monoclinic ZrO₂ (P2₁/c, #14), germanium-hafnium pair (Ge_Zr–Hf_Zr), charge -1, spin 1/2, about C1 symmetry, nucleus: O with 1 Ge at 1.84 Å, 1 Zr at 2.07 Å and 1 Hf at 2.15 Å, 1.84 Å from the atom with the most spin by DD-PBE0 on HSE06 geometries (remark: this charge is never the stable one) => isotropic ¹⁷O hyperfine coupling a -48.3 MHz, axial ¹⁷O hyperfine coupling b (A∥ = a + 2b) -13.4 MHz, quadrupole coupling eQVzz/h of ¹⁷O -3.83 MHz, net spin on the atom (in its Voronoi cell) 0.077 electrons
clean Ir(111), O atom (in O3Ru; bonded to Ru, and to Ir of the surface; one of 2 alike) of the adsorbed product of the step RuO4 → RuO3* + O*, adsorbate coverage of 0.98 per nm² by RPBE ΔSCF on r2SCAN+rVV10 geometries (remark: its lab check passed, but had no case like this; the product may have lower forms) => core-level O 1s binding energy (from the Fermi level, calibrated to one measured line) 529.80 eV
β-Ga₂O₃ (C2/m, #12), lithium-nitrogen pair (Li_Ga–N_O), charge +1, spin 1, on the Ga site with 4 O at a mean 1.84 Å and the O site with 3 Ga at a mean 1.91 Å, about C1 symmetry by DFT-HSE06 => net spin on all the Ga atoms 0.07 electrons, net spin on all the Li atoms 0.01 electrons, net spin on all the N atoms 1.40 electrons, net spin on all the O atoms 0.52 electrons
α-cristobalite SiO₂(101) surface with 4.9 NH₂ groups per nm², etch step (*O)3SiF + HCl(g) → (*O)2SiClF + *OH (HCl breaking the Si-O back bond), lateral cell size: 1.63 nm² by r2SCAN+rVV10 (remark: the surface is metastable, as it has a lower form) => Si-Cl distance at the transition state (a bond that the reaction forms) 2.21 Å, O-H distance at the transition state (a bond that the reaction forms) 0.98 Å, Cl-H distance at the transition state (a bond that the reaction breaks) 2.21 Å, Si-O distance at the transition state (a bond that the reaction breaks) 1.93 Å
an intermediate of the gas-phase ligand exchange MgCp2 + AlH3 → MgHCp + AlH2Cp, singlet, with both the old and the new bonds by r2SCAN-D4//ωB97X-D3(BJ) (remark: not checked against measurements) => enthalpy at 298 K relative to the separated reactants -93.7 kJ/mol
wurtzite AlN (P63mc), S on N's site next to Sc on Al's site, charge 0, spin 1/2, about Cs symmetry, nucleus: Al with 4 N at 1.85 to 1.95 Å, 2.81 Å from the atom with the most spin by DFT-HSE06 (remark: rough, as it's sensitive to the k-mesh; the isotropic part lacks core polarization) => isotropic ²⁷Al hyperfine coupling a 6.67 MHz, axial ²⁷Al hyperfine coupling b (A∥ = a + 2b) 0.60 MHz
reaction HCOOH* → HCOO* + H* on Ru(0001) precovered with 0.6 p-cymene per nm², 1.59 nm² cell, cymene: p-cymene by optB88-vdW//rev-vdW-DF2 (remark: not checked against measurements) => reaction energy (each species adsorbed separately) -1.10 eV
Ge(111), with one Cl on each top Ge atom, after adsorbing 4.8 Cl per nm², removal of one surface atom as GeCl2(g), 1.25 nm² cell by r2SCAN+rVV10 (remark: not checked against measurements; a rebuilt layer, which a real surface needn't reach; an upper bound) => removal energy (at the easiest site found, with any ligands taken from the surface) 2.02 eV
clean (110) surface of InAs, etch step COF2(g) → COF (on 1 As) + F (on 1 In) (COF2 breaking its C-F bond), in-plane supercell area: 1.57 nm2 by HSE06-D3(BJ)//r2SCAN+rVV10 (remark: not checked against measurements) => adsorption energy before reaction (negative if bound) -0.44 eV, reaction energy (from the separated reactants to the product) -0.86 eV
Si-O bond breaking by OH⁻(aq) in SiO₂ modeled as a Si(OH)₂F-OSiH₃ cluster, with 6 extra explicit water molecules and 1 M etchant, via an associative route by ωB97M-V/SMD//B3LYP-D4 (remark: this method missed its lab check) => electronic energy of the reactant complex relative to the separated reactants -103.8 kJ/mol, electronic energy of the first transition state relative to the separated reactants (Si-O forms) -52.7 kJ/mol, electronic energy of the first intermediate relative to the separated reactants (adduct) -55.5 kJ/mol, electronic energy of the second transition state relative to the separated reactants (H transfer) -45.0 kJ/mol, electronic energy of the second intermediate relative to the separated reactants (adduct) -52.6 kJ/mol, electronic energy of the third transition state relative to the separated reactants (2 H transfers) -46.4 kJ/mol
Sb at the coincidence interface of Mo(110) with bcc Ta(110), one solute atom per 0.63 nm², matched at 9:8 surface cells, rotated by 19.5°, Ta strained by 1.1% and 1.1% by DFT-PBEsol (remark: the same calculation in r2SCAN missed its lab check; an idealized interface, with no sites tried inside the Ta; an atom of the conductor has entered the other material) => Rice-Wang change in the work of separation per solute atom (negative if embrittling) (solute on the Ta fracture surface) -3.34 eV
amorphous In-Ga-Zn oxide (In:Ga:Zn = 1:3:2), Ga atom (with a share of the trapped electrons; neighbours O at 1.83, 2.02 and 2.05 Å; nearest metal Zn at 2.37 Å; 1.56 Å from the defect) at an O vacancy holding one H (charge -1; as H on metal; the missing O was bonded to 2 Ga and 1 Zn; nearest metals Ga at 1.6 Å, Zn at 1.7 Å, Ga at 1.9 Å, Ga at 2.9 Å and Zn at 3.4 Å) by LAK on r2SCAN geometries (remark: such values missed their lab check; a learned potential made the glass; it may ionize in a larger cell; metals trap two of the electrons, and in HSE06 such forms are almost never as stable as charge +1) => quadrupole coupling C_Q of ⁷¹Ga -44.7 MHz, field-gradient asymmetry η 0.17
bare β-Si3N4(0001), reaction Ti(NMe2)3* → Ti(NMe2)2* + NMe2* (further dissociation; following Ti(NMe2)4 → Ti(NMe2)3* + NMe2*; the grafted Ti is bonded to three N of the surface), computational cell spanning 1.50 nm^2 by r2SCAN+rVV10 (remark: the initial surface has a lower form) => zero-point correction to the reaction energy -0.05 eV
substitutional As on the Ga site near the interface of In₀.₅Ga₀.₅As grown pseudomorphically on InP(001), 2.3 Å deep in In₀.₅Ga₀.₅As, measured from interface 1, 4-fold coordinated by As by TASK (remark: one site in one model; the same calculation in HSE06 missed its lab check) => effective correlation energy U (charge +1) 0.33 eV
the reaction 1/2 [Cu(iPr-amd)]2(g) + 1/2 Al(C2H5)3(g) → Cu(s) + 1/2 Al(iPr-amd)(C2H5)2(g) + 1/2 HiPr-amd(g) + 1/2 C2H4(g), HiPr-amd: N,N'-diisopropylacetamidine, iPr-amd: N,N'-diisopropylacetamidinate by r2SCAN+rVV10//rev-vdW-DF2 (remark: this method missed its lab check, putting depositions too far uphill) => electronic reaction energy -1.06 eV, reaction free energy with each gas at 1 bar (200 °C) -1.48 eV, reaction free energy with each gas at 1 bar (300 °C) -1.57 eV, reaction free energy with each gas at 1 bar (400 °C) -1.65 eV
periclase (MgO), sulfur on the oxygen site (S_O), charge +1, spin 1/2, about D2h symmetry, nucleus: Mg with 6 O at 2.10 to 2.11 Å, 3.63 Å from the atom with the most spin, mean of 4 alike by r2SCAN on HSE06 geometries => quadrupole coupling eQVzz/h of ²⁵Mg -0.36 MHz, net spin on the atom (in its Voronoi cell) -0.002 electrons
amorphous In-Ga oxide (In:Ga = 1:2), In atom (bonded to 5 O; 3.29 Å from the defect) at an O vacancy holding one H (charge +1; as H on metal; the missing O was bonded to 2 Ga; nearest metals Ga at 1.8 Å, Ga at 2.0 Å, Ga at 2.7 Å, In at 3.3 Å and In at 3.6 Å) by HSE06 on r2SCAN geometries (remark: such values missed their lab check, which had only other elements; a learned potential made the glass) => quadrupole coupling C_Q of ¹¹⁵In 267 MHz
Ga-Zn-O in the amorphous phase (Ga:Zn at. ratio 2:1), O atom (bonded to 2 Ga and 1 Zn; 3.85 Å from the defect) at interstitial H (charge +1; as a hydroxyl; nearest metals Ga at 2.3 Å, Zn at 2.4 Å, Ga at 2.5 Å, Ga at 2.5 Å and Zn at 2.6 Å) by DFT-r2SCAN (remark: such values missed their lab check; a learned potential made the glass) => quadrupole coupling C_Q of ¹⁷O 5.88 MHz, field-gradient asymmetry η 0.39
amorphous indium gallium zinc oxide with an atomic ratio of In:Ga:Zn = 2:3:1, Ga atom (bonded to 4 O; 2.51 Å from the defect) at interstitial H (charge +1; as a hydroxyl; nearest metals Ga at 2.5 Å, In at 2.6 Å, Zn at 2.7 Å, In at 2.8 Å and Ga at 2.8 Å) by HSE06 on r2SCAN geometries (remark: such values missed their lab check; a learned potential made the glass) => quadrupole coupling C_Q of ⁷¹Ga 25.1 MHz
pristine (001) facet of C54-type TiSi₂, N atom (bonded to 2 C and Ti, and to Ti of the surface; one of 2 alike) of intact adsorbed Ti(NMe2)4, adsorbate coverage of 0.64 per nm² by RPBE ΔSCF on r2SCAN+rVV10 geometries (remark: its lab check passed, but had no case like this; the thin slab distorts; the surface is metastable, as it has a lower form; partly dissociated, with a bond stretched by over 18%) => core-level N 1s binding energy (from the Fermi level, calibrated to one measured line) 398.07 eV
the reaction H2O* + I* → HI* + OH* on Co/Si-terminated CoSi2(110) by optB88-vdW//rev-vdW-DF2 (remark: the same calculation in rev-vdW-DF2 missed its lab check) => activation barrier from the separately adsorbed reactants 0.55 eV
Si-Sn bond breaking by HF₂⁻(aq) in SiGeSn modeled as a SiH₂(OH)-SnH₃ cluster, with 3 extra explicit water molecules and 1 M etchant, via an associative route by r2SCAN-D4/SMD//B3LYP-D4 (remark: this method missed its lab check; the change with temperature is unreliable; rough, as its top isn't a saddle) => log10 of the Eyring rate per bond in s⁻¹ (80 °C, 1 mol/L of etchant) 4.6
an extra Bi atom in amorphous TaC, relaxed from the largest voids, mean over sites by RPBE on r2SCAN geometries (remark: not checked against measurements; a learned potential made the glass; the glass settled further at some sites) => solution energy (against bulk Bi) 2.52 eV
a bilayer of ZrSSe (Se-Zr-S from the bottom) on PtSe2 in AbC BaC stacking, sites lettered from the bottom, anions in capitals, strained to a common lattice by DFT (LDA) (remark: not checked against measurements) => energy relative to AbC AcB stacking -24.13 meV per unit cell, interlayer spacing between the facing atomic planes 2.831 Å, electrostatic potential step (vacuum above minus below) 8.4 mV, interlayer shear mode of rigid layers 18.8 cm-1, interlayer breathing mode of rigid layers 36.2 cm-1